First-principles data

At the DFT-PBEsol level, pyrite PdSe2 (100) (9.3-Å-thick slab) shows a mean distance to the nearest neighbour of 2.453 Å, a distance between the film's outermost nuclei of 7.706 Å and a shortest distance between two atoms of 2.391 Å.

According to DFT-PBEsol, a (0001) film of Rh3Si2 (thickness of about 10 Å, with substitution of the outermost Rh by Pt) has a mean distance to the nearest neighbour of 2.380 Å, a height between the outermost atoms of 8.068 Å and a distance from a replaced site to the nearest atom of the rest of the film of 2.343 Å.

According to DFT-PBE, a neutral H interstitial in α-cristobalite GeO2 (space group P41212) (24-atom cell, Ge-rich) has a formation energy of 1.17 eV.

At the PBE0@PBE level, WMoS3Se (space group Cm) shows a calculated band gap of 1.97 eV.

According to DFT-PBE, Fe2PtPd (space group Pmmm) has a density of states within about 0.2 eV of the Fermi level of 0.621 states/eV per atom, a mean Fermi velocity of 4.496 10⁵ m/s, a spin polarisation near the Fermi level of -46.99 % and a largest spin moment on one atom of 2.902 μB.

At the DFT-PBEsol level, the (001) surface of Nb5Sb4 (space group I4/m) (5.4 Å film) shows a density of states within about 0.2 eV of the Fermi level of 0.782 states/eV per atom.

At the DFT-PBEsol level, HfVSe4 (001) (space group P2_1/c) (8.9-Å-thick slab) shows a density of states within about 0.2 eV of the Fermi level of 0.457 states/eV per atom, a spin polarisation near the Fermi level of 77.21 % and a largest spin moment on one atom of 1.371 μB.

At the DFT (LDA) level, a sheet of MoSSe (space group Cm) (5 layers) (remark: doubtful) shows an electron affinity of 4.66 eV.